DFT results

When a thin film exposing the (10$\bar{1}$1) face of SiO$_{2}$ (~14 Å thick, outermost O replaced by Se) is calculated with HISS, the calculated band gap E$_{g}$ is 3.01 eV.

We ran r²SCAN+SOC on PdSn (space group P6$_{3}$/mmc) and found that its calculated band gap E$_{g}$ is 0.00 eV. Experiment gives PdSn (B31, Pnma) a band gap of 0 eV (a metal, no gap).

When a thin film exposing the (110) face of Au$_{2}$Al (~10 Å thick) is calculated with r2SCAN, the calculated band gap E$_{g}$ is 0.00 eV.

We ran HSE06 on Pb$_{2}$Si$_{4}$CGe$_{5}$ (space group R3) and found that its calculated band gap E$_{g}$ is 0.00 eV.

We ran MS0 on K$_{2}$Na$_{2}$HgAs$_{2}$ (space group R$\bar{3}$m) and found that its calculated band gap E$_{g}$ is 1.18 eV.

We ran HSE12s on a (010)-oriented surface of CuGaSTe (space group Cc) (12.0 Å thick film) and found that its calculated band gap E$_{g}$ is 2.40 eV.

When FeRuRh$_{8}$Ni$_{2}$ (space group Cm) is calculated with MS-PBEl, the calculated band gap E$_{g}$ is 0.00 eV.

We ran DD-r²SCANH+SOC on Lu4C3 (space group I-43d) and found that its calculated band gap E$_{g}$ is 1.18 eV.

We ran SOGGA11 on Cs$_{5}$AuAs$_{2}$ (space group R$\bar{3}$m) and found that its calculated band gap E$_{g}$ is 0.77 eV.

We ran LDA on a (010)-oriented surface of CrGa$_{2}$Sb$_{2}$ (space group Ibam) (5.8 Å thick film) and found that its calculated band gap E$_{g}$ is 0.00 eV.

We ran HSE06 on a (001)-oriented surface of La$_{3}$NPSb (space group P2$_{1}$/m) (9.2 Å thick film) and found that its calculated band gap E$_{g}$ is 0.44 eV.

When S (space group P3$_{2}$21) is calculated with LDA (VWN), the calculated band gap E$_{g}$ is 1.85 eV. Experimentally, S (Fddd) has a band gap of 2.5 eV.